Simulation summary

At the HSE06 level, substitutional Cl on the O site in amorphous In-Zn-O (In:Zn = 1:5) (n-type limit (E_F at the CBM), ½Cl2 and ½O2 reservoirs, O site with pre-defect bonds to Zn of 1.94, 1.94, 2.03 and 2.14 Å) (remark: a learned potential made the glass; not checked against measurements; one site in one model) shows a charged-state formation energy (q = +1) of 0.79 eV. According to r²SCAN+rVV10//rev-vdW-DF2, Ta(CH3O)3(NH3) adsorbed on (10-11)-oriented ε-TaN terminated by nitrogen atoms (remark: the same calculation in rev-vdW-DF2 missed its lab check) has a formation energy relative to Ta(s), CH4(g), H2O(g), NH3(g) and H2(g) of -3.00 eV. According to rev-vdW-DF2, surface-bound BBB on aluminum-terminated Al3Ta(110) (remark: this method missed its lab check) has a formation energy w.r.t. BH3(g) + H2(g) of -1.03 eV. At the rev-vdW-DF2 level, Ti(HCl)Cp(NH)Cl adsorbed on N/Ti-terminated TiN(100) (remark: this method missed its lab check; some starts fell apart, so it may be short-lived) shows a formation energy relative to Ti(s), CH4(g), HCl(g), NH3(g) and H2(g) of 3.55 eV. At the r2SCAN level, an O vacancy near the interface of amorphous HfO2 on amorphous InGa3Zn2O8 (5.5 Å into the amorphous HfO2 from interface 2, at a site bonded to 4 Hf, Fermi level at the VBM of amorphous InGa3Zn2O8, against O2 molecules) (remark: one site in one model; a nearby site is lower; a lower state of another sort isn't counted; a lower structure may be missing; not checked against measurements) shows a ΔH_f (q = +2) of 1.35 eV. According to HISS, N on O's site in amorphous InGaZnO4 (at an O site originally bonded to Zn at 1.91 Å, In at 2.16 Å, In at 2.16 Å, In at 2.29 Å, Fermi level at the conduction band minimum, against ½N2 and ½O2) (remark: a learned potential made the glass; not checked against measurements, and a related check on crystals missed; a single hole may be bound too weakly; one site in one model) has a charged-state formation energy (q = 0) of 5.01 eV. At the HSE06 (relaxed in HSE06) level, molecular O2 at an interstitial site in a-In2O3 (site adjoining a void, optimized at q = 0 to O2 of spin multiplicity 3, one O with a 2.50 Å bond to In, the other with no M–O bond, ε_F at the CBM, chemical potential from O2 gas) (remark: a learned potential made the glass; not checked against measurements, and a related check on crystals missed; without dispersion; one site in one model; includes a lasting rearrangement of the glass) shows a charged-state formation energy (q = -2) of 0.03 eV. According to HSE06 (relaxed in HSE06), one added water molecule (whole or as two hydroxyls) in amorphous Ga-Zn oxide (Ga:Zn = 5:1) (at a site beside a void where it rests at charge 0 as two hydroxyls, with O bonded to Ga at 1.97 Å, Ga at 2.08 Å, Ga at 2.11 Å, and O bonded to Ga at 1.86 Å, Ga at 2.15 Å, Fermi level at the conduction band minimum, against water vapour) (remark: a learned potential made the glass; not checked against measurements, and a related check on crystals missed; without dispersion; one site in one model) has a charged-state formation energy (q = 0) of -0.16 eV.